| compound | space group | case | method | remark | result |
|---|---|---|---|---|---|
| bare (10-10)-oriented AlN substrate | - | etch step ClF3(g) → ClF (on 1 N) + 2 F (each on 1 Al) (ClF3 breaking its Cl-F bond), simulation cell of 0.93 nm² | rev-vdW-DF2//r2SCAN+rVV10 | not checked against measurements | product energy minus the sum of the isolated reactant energies -6.17 eV |
| beta-Ga₂O₃ | #12 | As substitutional on Ga (As_Ga), octahedral Ga position, charge q = 0, defect density 1e20 cm⁻³ | HSE06 (partly with r2SCAN force constants) + T-matrix and Boltzmann transport | the same calculation in r2SCAN missed its lab check | average phonon-defect relaxation rate 1/τ at 1.5 THz, force-constant change only 0.82 ns⁻¹; average phonon-defect relaxation rate 1/τ at 2 THz, force-constant change only 4.0 ns⁻¹; average phonon-defect relaxation rate 1/τ at 3 THz, force-constant change only 36 ns⁻¹; average phonon-defect relaxation rate 1/τ at 4 THz, force-constant change only 60 ns⁻¹; average phonon-defect relaxation rate 1/τ at 6 THz, force-constant change only 57 ns⁻¹ |
| electron-impact fragmentation of RuFCl₃ gas into the cation RuCl₃⁺ and the atomic anion F⁻ | - | - | B2GP-PLYP-D3(BJ)//ωB97X-D3(BJ) | not checked against measurements; a ground state's spin is unsure | thermochemical onset at 0 K 9.23 eV |
| amorphous In-Zn-O with In:Zn = 1:1 | - | In atom (bonded to 6 O; 3.93 Å from the defect) at interstitial H (charge -1; as H on metal; nearest metals Zn at 1.7 Å, In at 1.8 Å, Zn at 2.5 Å, In at 2.8 Å and Zn at 3.3 Å) | HSE06 on r2SCAN geometries | such values missed their lab check, which had only other elements; a learned potential made the glass; usually not the lowest form at this charge | C_Q(¹¹⁵In) 181 MHz |
| the gas-phase silylation SiH3N(CH3)2 + Si2H6 → CH3N(CH3)SiH2SiH3 + SiH4 | - | - | PW6B95-D3(BJ)//ωB97X-D3(BJ) | not checked against measurements | ΔH‡(298 K) relative to separated reactants on the singlet surface 201.4 kJ mol⁻¹ |
| non-crystalline Si₃N₄ with 4.3 surface NH₂ and 4.3 surface NH per square nanometer | - | reaction N-H* + MoO2Cl2 → N-MoO2Cl* + HCl at a full inhibitor layer of 1,2,4-triazole (bound by triazole + NH2* → C2H2N3* + NH3; 3.4 per nm²), A = 1.16 nm² per cell | r2SCAN+rVV10 | not checked against measurements; its edge-sharing tetrahedra may be unusually reactive; one patch of a glass that a learned potential made; the slab has a lower form | ΔE_TS (vs. separated reactants) 0.45 eV; activation energy from the adsorbed state 1.72 eV |
| amorphous 1:3:2 indium-gallium-zinc oxide | - | Zn atom (neighbours O at 2.02, 2.07, 2.12, 2.12 and 2.15 Å; nearest metal Zn at 3.02 Å; 4.41 Å from the defect) at interstitial H (charge 0; as H on metal; nearest metals Zn at 1.6 Å, Ga at 2.5 Å, Zn at 2.8 Å, Ga at 3.0 Å and In at 3.2 Å) | HSE06 on r2SCAN geometries | a learned potential made the glass; the structure isn't a minimum in HSE06; the isotropic part lacks core polarization; this form is never the stable one in HSE06 | A_iso(⁶⁷Zn) -3.9 MHz; ⁶⁷Zn hyperfine principal value (smallest in magnitude) -3.4 MHz; ⁶⁷Zn hyperfine tensor eigenvalue of second-largest magnitude -3.9 MHz; ⁶⁷Zn hyperfine principal value (largest in magnitude) -4.3 MHz |
| Al₂Ti | #65 | Al-site vacancy (V_Al), 4-fold m2m site, setting with a < b | PBEsol + dilute-defect thermodynamics | the same calculation in r2SCAN missed its lab check on diffusion in compounds | apparent activation energy of defect formation at 300 °C in the perfectly stoichiometric compound 2.32 eV; apparent activation energy of defect formation at 300 °C for a 0.2 at.% Al excess 2.69 eV; apparent activation energy of defect formation at 300 °C for a 0.2 at.% Ti excess 1.94 eV |
| the gas-phase dissociation SiEt3Cl → SiEt3 + Cl | - | - | ωB97M-V//ωB97X-D3(BJ) | not checked against measurements | bond dissociation energy at 0 K 5.19 eV |
| layered hexagonal GaN co-doped with 8.33 cat% Zn and 4.17 cat% Nb, held flat | - | fully relaxed, single Ga₄₂Zn₄Nb₂N₄₈ SQS | DFT (r2SCAN) | not checked against measurements | unit-cell dimension a 3.316 Å; unit-cell edge c 4.772 Å |
| alpha-AlF₃ | #167 | Fe substitutional on Al (Fe_Al) | DFT (r2SCAN) | - | closest iron–fluorine distance, charge state +2 1.77 Å; off-center distance of the Fe dopant, charge state +2 0.00 Å; closest iron–fluorine distance, charge state -1 1.99 Å; off-center distance of the Fe dopant, charge state -1 0.00 Å |
| diamond cubic Si | #227 | Zr in an interstitial position (Zrᵢ), charge 0, spin 1, about C3v symmetry, nucleus: Si with 4 Si at 2.31 to 2.47 Å and 1 Zr at 2.53 Å, 2.53 Å from the atom with the most spin, mean of 3 alike | hybrid DFT (HSE06) | the ground state is unsure; not fully relaxed; the isotropic part lacks core polarization | ²⁹Si A-tensor principal component of least magnitude -4.35 MHz; intermediate-magnitude principal value of the ²⁹Si hyperfine tensor -5.49 MHz; largest-magnitude principal component of A(²⁹Si) -8.21 MHz |
| zinc- and vanadium-codoped wurtzite AlN, with 8.33% and 4.17% of cation sites occupied, respectively | - | fully relaxed, single Al₄₂Zn₄V₂N₄₈ SQS | r2SCAN+rVV10 | - | mean basal-plane Born effective charge of N (⊥ c) -2.55 e; mean c-axis Born effective charge of N -2.70 e |
| low-density amorphous InGaZnO₄ (4.75 g/cm³) | - | O atom (bonded to 2 Ga and 1 Zn; 2.75 Å from the defect) at an O vacancy holding two H (charge +2; as one H on metal and a hydroxyl; the missing O was bonded to 1 Ga and 2 Zn; nearest metals Ga at 1.8 Å, Zn at 2.5 Å, Zn at 2.8 Å, In at 3.1 Å and Ga at 3.7 Å) | DFT (r2SCAN) | such values missed their lab check; a learned potential made the glass | nuclear quadrupole coupling constant C_Q of ¹⁷O 5.56 MHz; EFG asymmetry parameter η 0.49 |
| the gas-phase dissociation Co(CO)(NO)(N2)⁺ → Co(CO)(NO) + N2⁺ | - | - | ωB97M-V//ωB97X-D3(BJ) | not checked against measurements; spin-contaminated | D(0 K) 9.43 eV |
| Ru | P63/mmc | free-standing 1.51 nm diameter [2-1-10] nanowire, 36 atoms per repeat, 300 K, current along the wire, by projection on atomic spheres | DFT (r2SCAN) | magnetic here, unlike the bulk, perhaps spuriously; functionals differ widely on its moments; its moments gain little, and may vanish with more k-points; the k-mesh may miscount a channel | ballistic conductance fraction at undercoordinated sites 59.0 % |